First-principles data

Formula & Space group & Functional & Remark & E$_{f}$ [eV per atom] \\
\hline
In$_{4}$Te$_{5}$O & Cm & PBE+D3(BJ) & doubtful: it includes the strain energy of another functional's geometry & -0.35 \\